First-principles data

crystal, system, theory, remark, result
S substituting for Al at the metastable form of the coincidence interface of Al-terminated θ-CuAl2(001) with N-terminated WC-type TaN(0001), "substituting on the most compressed Al site, one solute atom per 1.08 nm², matched at 3:15 surface cells, rotated by 15°, TaN strained by 0.1% and -3.7%", DFT (r2SCAN), "not checked against measurements; an idealized interface, with no sites tried inside the TaN; the clean interface may be only metastable; a lower structure may exist; the solute relaxes over 1 Å off that site", E_seg vs. substitutional solute in bulk CuAl2 (E_seg < 0: segregation favored) 0.86 eV
amorphous In-Ga-O with In:Ga = 1:5, "O atom (bonded to 1 In and 2 Ga at 1.79 to 2.15 Å), non-defective cell, melt-quench realization 1", DFT (r2SCAN), such values missed their lab check; a learned potential made the glass, ¹⁷O quadrupolar coupling constant C_Q 5.44 MHz; electric-field-gradient (EFG) asymmetry η 0.33